First-principles data

At the HSE06 level, WMoSe2Te2 in P3m1, No. 156 (+1.5% strain along [11-20], no Poisson relaxation) shows a theoretical bandgap energy of 0.91 eV.

According to revPBE, Zr3MoC4 in C2/m, No. 12 has a theoretical bandgap energy of 0.00 eV.

According to HSE06@PBE, MgZnW2O8 in P2, No. 3 has a theoretical bandgap energy of 4.96 eV.

At the PBE level, KLaZr2O6 in P4/mmm (on the lattice of KLaTi2O6) shows a theoretical bandgap energy of 3.14 eV.

According to HSE06@PBE, a free-standing 2D crystal of In3GaTe4 (biaxial in-plane strain ε = +1.5%) has a theoretical bandgap energy of 1.58 eV.

At the HSE06@PBE level, TlCl in Fm-3m, No. 225 (+0.75% uniaxial strain parallel to [001]) shows a theoretical bandgap energy of 3.30 eV. Measurements on unstrained TlCl (cubic, Pm-3m) find a band gap of 3.2 eV.

According to PBE, Rb2TaNbO6 in Fm-3m, No. 225 (in the K2TaNbO6 lattice) has a theoretical bandgap energy of 1.76 eV.

At the GW (G₀W₀@PBEsol) level, KBr in P63/mmc shows a theoretical bandgap energy of 6.97 eV. Experimentally, KBr (NaCl structure, Fm-3m) has a band gap of 7.5 eV (approximate value).